BEEF-vdW on rescaled rev-vdW-DF2 geometries predicts that a single Cl-for-Ta substitution 4.0 Å under the terminating Al plane of Al3Ta(110) (structural relaxation displaces chlorine from the site) (remark: the same calculation in rev-vdW-DF2 missed its lab check on pure metals) has a substitution energy of Cl for Ta (Cl referenced to gas-phase HCl minus ½ H2, Ta to solid Ta) of 2.99 eV.
r2SCAN+rVV10 on rescaled rev-vdW-DF2 geometries gives Ge-substituted TaSi2(10-12) (Si-terminated, one Si → Ge, site depth 4.2 Å) (remark: the same calculation in rev-vdW-DF2 missed its lab check on pure metals) a formation energy of substitutional Ge on the Si site (referenced to the elemental solids) of 0.46 eV.
r2SCAN+rVV10 on rescaled rev-vdW-DF2 geometries gives Si in place of one Ti atom in the top plane of the Si/Ti-terminated C54-TiSi2(131) surface (cell edges a₀ < b₀ < c₀) (remark: the same calculation in rev-vdW-DF2 missed its lab check on pure metals) a formation energy of substitutional Si on the Ti site (referenced to the elemental solids) of 1.53 eV and a segregation energy E_seg with respect to the same type of site at a depth of 4.6 Å (negative if this site is favoured) of -2.67 eV.
rev-vdW-DF2 predicts that Si in place of one Cu atom 3.6 Å below the Cu(100) surface (remark: this method missed its lab check on pure metals) has a formation energy of substitutional Si on the Cu site (referenced to the elemental solids) of -0.26 eV and a segregation energy E_seg with respect to the same type of site at a depth of 5.4 Å (negative if this site is favoured) of 0.01 eV.